The recoil ejection of HfCl3 from the surface of amorphous HfO2 with 6.7 OH per nm², then modified (added HCl: 5.0 per nm²) (kick along the outward normal to the group HfCl3 as a whole with ligands that it shared with its neighbours, which has 4 Hf-O and 1 Cl-Hf bonds to the surface and whose Hf lies 1.85 Å below the highest atom, 1.19 nm² cell at 0 K, one trajectory after a recoil of 8.154 eV) was studied in r²SCAN molecular dynamics (remark: may be off, as the trajectory didn't conserve energy well; a learned potential made the glass), where its polar emission angle of HfCl3(OH) on clearing the surface equals 21 deg, its E_trans,∥(HfCl3(OH)) on clearing the surface equals 0.06 eV, its kinetic part of the HfCl3(OH) rovibrational energy at escape equals 0.85 eV, its substrate kinetic energy as HfCl3(OH) escapes from the surface equals 1.77 eV and its displacement of the most displaced slab atom as the departing HfCl3(OH) clears the surface equals 3.91 Å.
Within r²SCAN molecular dynamics, the recoil ejection of TiF from the surface of fluorinated anatase TiO2(001), with 4.7 terminal F per nm² (kick along the outward normal to the group TiF as a whole, which has 4 Ti-O bonds to the surface and whose Ti lies 1.45 Å below the highest atom, 1.28 nm² cell at 0 K, one trajectory after a recoil of 15.42 eV) is found to have a polar emission angle of TiFO on clearing the surface of 7 deg, an E_trans,∥(TiFO) on clearing the surface of 0.02 eV, a kinetic part of the TiFO rovibrational energy at escape of 0.38 eV, a substrate kinetic energy as TiFO escapes from the surface of 1.75 eV and a displacement of the most displaced slab atom as the departing TiFO clears the surface of 0.64 Å.
Within r²SCAN molecular dynamics, the recoil ejection of SiCl(OH) from the surface of rearranged form of amorphous SiO2 with OH, then modified (added HCl: 1.4 per nm²) (kick along the outward normal to the group SiCl(OH) as a whole, which has 2 Si-O bonds to the surface and whose Si lies 2.65 Å below the highest atom, 1.45 nm² cell at 0 K, one trajectory after a recoil of 17.84 eV) (remark: may be off, as the trajectory didn't conserve energy well; a learned potential made the glass) is found to have a polar emission angle of SiClO(OH) on clearing the surface of 41 deg, an E_trans,∥(SiClO(OH)) on clearing the surface of 0.27 eV, a kinetic part of the SiClO(OH) rovibrational energy at escape of 2.19 eV, a substrate kinetic energy as SiClO(OH) escapes from the surface of 4.65 eV and a displacement of the most displaced slab atom as the departing SiClO(OH) clears the surface of 2.04 Å.
Within r²SCAN molecular dynamics, the recoil ejection of Br from the surface of Br-modified Al(110) (8.9 Br nm⁻² added to the bare surface) (kick along the outward normal to the Br atom, which has 1 Br-Al bond to the surface and is outermost, 0.90 nm² cell at 0 K, one trajectory after a recoil of 2.707 eV) is found to have a polar emission angle of Br3Al on clearing the surface of 29 deg, an E_trans,∥(Br3Al) on clearing the surface of 0.03 eV, a kinetic part of the Br3Al rovibrational energy at escape of 0.71 eV, a substrate kinetic energy as Br3Al escapes from the surface of 0.47 eV and a displacement of the most displaced slab atom as the departing Br3Al clears the surface of 1.06 Å.